formula  symmetry  functional  polycrystalline transverse sound velocity [km/s]  Debye temperature from elastic wave velocities [K]
ordered ZnAl<sub>0.5</sub>Ga<sub>1.5</sub>Se<sub>4</sub>  R-3m, #166  GAM  2.060  239.4
CsRbF4  Cmmm  r²SCAN  1.773  216.2
Sr<sub>2</sub>ZnPAs  P2<sub>1</sub>/m, #11  GGA-PBEsol  2.038  226.4
ordered Hg<sub>0.5</sub>Zn<sub>0.5</sub>S  Pmc2<sub>1</sub>, #26  GGA-PBEsol  1.937  231.1
ordered Hg<sub>0.25</sub>Zn<sub>0.75</sub>Te  Cm, #8  GGA-PBEsol  1.809  195.1
ordered Zr<sub>2.5</sub>Ti<sub>1.5</sub>AuAg  Imm2, #44  PET-OMat-S (machine-learned potential)  2.154  265.5
CoIr<sub>3</sub>In<sub>8</sub>  P422, #89  MACE-MPA-0 (machine-learned potential)  1.949  236.4
Cu<sub>2</sub>GaBSe<sub>3</sub>S  Pm, #6  PET-MAD-S 1.6 (machine-learned potential)  2.595  325.5